Computed values

According to rev-vdW-DF2, GaAlO3 [Cm, #8] (+3% uniaxial deformation along [001], cell otherwise fixed) has an orientationally averaged effective hole mass (harmonic average) of 3.551 m₀.
According to r2SCAN meta-GGA, CdSnSi2O6 [C2/c, #15] (+1.2% equibiaxial strain in (001)) has an orientationally averaged effective hole mass (harmonic average) of 1.518 m₀, an E_strain of 1.764 meV per atom and a mean in-plane stress (negative in compression) of 2.062 GPa.
According to r2SCAN meta-GGA, HfGeSi4N8 [Pm, #6] has an orientationally averaged effective hole mass (harmonic average) of 1.201 m₀.
According to DFT-LDA, GaB3P4 [P-43m, #215] has an orientationally averaged effective hole mass (harmonic average) of 0.245 m₀.
According to DFT (PBE), Zn3P2O8 [C2/c, #15] (remark: doubtful) has an orientationally averaged effective hole mass (harmonic average) of 3.443 m₀.
According to PBE+D4, KLi6BiO6 [R-3m, #166] (ε_[1-100] = +1%, uniaxial) has an orientationally averaged effective hole mass (harmonic average) of 1.785 m₀, an E_strain of 0.323 meV per atom and a σ (uniaxial, tension positive) of 0.980 GPa.
According to revPBE, K4SnS4 [P-43m, #215] (remark: doubtful) has an orientationally averaged effective hole mass (harmonic average) of 6.673 m₀.
At the DFT-LDA level, Cd3In2GeO8 [Cm, #8] (ε_[100] = -1%, uniaxial) shows an orientationally averaged effective hole mass (harmonic average) of 3.763 m₀, an E_strain of 0.648 meV per atom and a σ (uniaxial, tension positive) of -1.471 GPa.